formula & space group & functional & ion-clamped dielectric constant & lowest zone-centre optical mode frequency [cm⁻¹] & maximum phonon frequency ω_max at Γ (with NAC) [cm⁻¹] \\
\hline
Li2LaO2(OH) & P21/m & HSE06 & 2.97 & 91 & 3858 \\